DFT results

crystal; space group; method; theoretical density [g cm⁻³]; average nearest-neighbor distance ⟨d_NN⟩ [Å]; unit cell dimension a [Å]; b [Å]; c [Å]; average nearest-neighbor distance at the 4-coordinate Ti site [Å]
orthorhombic francium zirconium titanium telluride Fr₈ZrTiTe₈; Amm2, orthorhombic; HSE06; 5.096; 3.246; 11.10; 11.13; 15.54; 2.614